Simulation summary

[binary-encounter-Bethe (BEB) theory on G0W0 levels//ωB97X-D3(BJ)] gaseous PtMe, name: methylplatinum (remark: not checked against measurements): Maxwellian electron-impact ionization rate coefficient at Te = 2 eV = 7.9e-16 m³/s, Maxwellian electron-impact ionization rate coefficient at Te = 3 eV = 4.9e-15 m³/s, Maxwellian electron-impact ionization rate coefficient at Te = 5 eV = 2.5e-14 m³/s, Maxwellian electron-impact ionization rate coefficient at Te = 10 eV = 1e-13 m³/s